First-principles data

We ran r²SCAN+rVV10 on anatase TiO2 with 1 La for Ti and 1 Ta for Ti in 16 formula units (lowest arrangement found, stress-free, space group C2, the ideal anatase cell's axes a ≤ b) (remark: not checked against measurements; the cell is polar, so this may be a frozen ferroelectric's response; includes local shifts around the defects) and found that its ionic polarization from formal charges is 3.4 μC/cm². We ran DFT-LDA on perovskite SrTiO3 ((001) film clamped to the lattice of SrNbO3, space group Ima2, pseudocubic axes a ≤ b) (remark: not checked against measurements; the cell is polar, so this may be a frozen ferroelectric's response; omits the quantum motion that keeps real SrTiO3 non-polar) and found that its ionic polarization from formal charges is 30.3 μC/cm². When SrTiO3 (perovskite, 4 f.u.) with In-for-Ti substitution (×1) and interstitial H (×1) (minimum-energy configuration among those sampled, fully optimized, P1 symmetry, a ≤ b ≤ c in pseudocubic notation) is calculated with GGA-PBEsol (remark: not checked against measurements; the cell is polar, so this may be a frozen ferroelectric's response; omits the quantum motion that keeps real SrTiO3 non-polar; includes local shifts around the defects), the ionic polarization from formal charges is 14.1 μC/cm². We ran r²SCAN+rVV10 on anatase TiO2 co-doped with 1 Y substituting for Ti and 1 interstitial Li per 8 formula units (lowest in energy of the arrangements tried, cell shape and volume relaxed, space group P1, parent anatase cell axes with a ≤ b) (remark: not checked against measurements; functionals give different space groups; the cell is polar, so this may be a frozen ferroelectric's response; includes local shifts around the defects) and found that its ionic polarization from formal charges is 12.8 μC/cm². When rutile TiO2 ((100) film at +3% biaxial strain, space group Pnn2, the ideal rutile cell's axes) is calculated with r²SCAN+rVV10 (remark: not checked against measurements; the cell is polar, so this may be a frozen ferroelectric's response; undoped rutile TiO2 comes out much too soft), the ionic polarization from formal charges is 25.4 μC/cm². We ran r²SCAN+rVV10 on Sr3Ti2O7 in the Ruddlesden-Popper structure with 4 substitutional Ba on the Sr sublattice per 2-formula-unit cell (lowest arrangement found, stress-free, space group Fmm2, the ideal Ruddlesden-Popper cell's axes a ≤ b) (remark: not checked against measurements; functionals disagree on whether it's polar; the cell is polar, so this may be a frozen ferroelectric's response; includes local shifts around the defects) and found that its ionic polarization from formal charges is 8.8 μC/cm². We ran DFT-LDA on a perovskite cell of 8 CaTiO3 units with co-substitution of 3 Ca by Y and 3 Ti by Al (single quasirandom supercell with P1 symmetry at zero stress, pseudocubic axes a, b, c from shortest to longest) (remark: not checked against measurements; the perovskite cell's tilts and polarity may come from its cation order; the cell is polar, so this may be a frozen ferroelectric's response; includes local shifts around the defects) and found that its ionic polarization from formal charges is 2.9 μC/cm². We ran GGA-PBEsol on TiO2 in the rutile structure with Ge occupying 2 of the Ti sites in 8 formula units (one special quasirandom structure, relaxed to zero stress, P1, a ≤ b in the ideal rutile setting) (remark: not checked against measurements; functionals disagree on whether it's polar; the cell is polar, so this may be a frozen ferroelectric's response; undoped rutile TiO2 comes out much too soft; includes local shifts around the defects) and found that its ionic polarization from formal charges is 2.2 μC/cm².